Calculated properties

Task: estimate the transition-state theory on r²SCAN+rVV10 result for (cyclopentadienyl)tris(dimethylamido)hafnium adsorbed on a full inhibitor layer of benzotriazole (bound by benzotriazole + OH* → C6H4N3* + H2O; 2.1 per nm²) on non-crystalline SiO2 with 4.1 surface OH groups per square nanometer (1.45 nm² slab cell, gas phase at 10 Pa) (remark: not checked against measurements; one patch of a glass that a learned potential made; the slab has a lower form; with estimated vibrations).
Answer: log10 of the equilibrium site occupancy (fraction of sites) by the intact molecule at 250 °C, neglecting reactions -6.7